Simulation summary

F-modified W(110) (4.7 F nm⁻² added to the bare surface), recoil ejection of W from the surface, 0 K, 0.85 nm² cell, one trajectory: W kicked outward along the normal with 11.67 eV, 10 W-W and 1 W-F bonds to the surface, 1.59 Å below the topmost atom
functional: r2SCAN molecular dynamics
greatest force pulling the W back: 4.84 eV/Å
rise of the W at the greatest force: 0.72 Å
angle of its flight from the normal (as the W comes clear): 30 degrees
kinetic energy of its lateral motion (as the W comes clear): 0.29 eV
kinetic energy of the slab (as the W comes clear): 0.77 eV
largest displacement in the slab (as the W comes clear): 0.52 Å